| crystal | symmetry | system | method | remark | result |
|---|---|---|---|---|---|
| Y<sub>4</sub>N<sub>2</sub>Te<sub>2</sub>Se(001) | C2/m | Te termination above Y, from the bulk band edges | HSE06 | - | electron affinity 4.63 eV |
| FeSi<sub>4</sub>P<sub>4</sub> | P1 | N dopant on a P site, 1a site at x = 0.76, y = 0.64, z = 0.56, growth conditions giving the lowest defect formation energy | r²SCAN with HSE06 band edges | - | formation energy with Fermi level in mid gap 2.01 eV |
| Ca<sub>3</sub>Si<sub>2</sub>O<sub>7</sub>(100) | Ima2 | half a layer of Ca termination above O, from the bulk band edges | HSE06 | - | electron affinity 0.99 eV |
| GaPd<sub>3</sub>La<sub>4</sub>(011) | Pmm2 | La termination above Ga | r2SCAN | - | work function 3.26 eV |
| ordered Hf<sub>0.5</sub>Zr<sub>0.5</sub>O<sub>2</sub> | P2<sub>1</sub> | Ce dopant on a Zr site | r²SCAN with HSE06 band edges | - | transition level above valence band (0/-1) 3.66 eV; transition level below conduction band (0/-1) 2.05 eV |
| SrW<sub>x</sub>Mo<sub>1−x</sub>O<sub>4</sub> (x = 0.25) | I4<sub>1</sub>/a | random solid solution | r2SCAN | - | volume 14.6 Å³/atom |
| antimonselite (Sb<sub>2</sub>Se<sub>3</sub>) | - | Ge dopant on a Sb site, on the 4c site with fractional coordinates (0.36, 0.25, 0.96) | r²SCAN+rVV10 with HSE06 band edges | - | zero phonon line (electron capture at charge 0) 1.12 eV; relaxation energy (electron capture at charge 0) 0.38 eV; mean phonon energy (electron capture at charge 0) 16 meV; lower bound on the Huang Rhys factor (electron capture at charge 0) 24.1; classical barrier to nonradiative capture (electron capture at charge 0) 0.35 eV; emission peak if radiative (electron capture at charge 0) 0.74 eV |
| Zn0.25Mg0.75Al2O4 | Fd-3m | random alloy | r2SCAN | - | mixing energy -0.6 meV/atom; interaction parameter -0.021 eV per shared site; density 3.84 g/cm³; volume above Vegard's law 0.0 % |
| alpha-Al<sub>2</sub>O<sub>3</sub> | - | vacancy–Cl complex (V<sub>Al</sub>–Cl<sub>O</sub>) | HSE06 | Cl_O–v_Al(+3) can rearrange into a lower defect; Cl_O–v_Al can rearrange into a lower defect; v_Al(+3) can rearrange into a lower defect; the host may rearrange around v_Al(+3); v_Al can rearrange into a lower defect | binding energy (positive if they attract) (Fermi level at the valence band's top) 2.51 eV |
| orthorhombic SiS2 | Ibam | (110) surface, ending in S over S and 2 Si, from the bulk band edges | r²SCAN+rVV10 | - | ionization energy 6.41 eV |
| HfS<sub>2</sub> | Fd-3m | Hf self-interstitial | r²SCAN with HSE06 band edges | Its formation energy is below zero at every Fermi level, so either the crystal takes up this defect in bulk, or a competing phase that would limit it isn't listed | transition level above valence band (+4/+3) 1.36 eV; transition level below conduction band (+4/+3) 0.07 eV; transition level above valence band (+3/+2) 1.40 eV; transition level below conduction band (+3/+2) 0.04 eV; transition level above valence band (+2/+1) 1.42 eV; transition level below conduction band (+2/+1) 0.02 eV |
| InPt<sub>2</sub>Sr<sub>2</sub>(001) | C2/c | Sr termination above 2 Pt | r2SCAN | - | work function 2.22 eV |